First-principles data

1. Zn$_4$Cu$_2$Y$_3$ (space group #12), (0 0 1) facet, film thickness 7.6 Å: r²SCAN+SOC (remark: doubtful: it includes the strain energy of another functional's geometry) γ$_{surf}$ 1.2 J m⁻²
2. ordered Ga$_{0.2}$Al$_{0.8}$Sb (space group #82), neutral V$_{Sb}$ center (next to 3 Al and 1 Ga), 30-atom supercell, elemental reference states: GGA-PBEsol E$_{form}$ 3.3 eV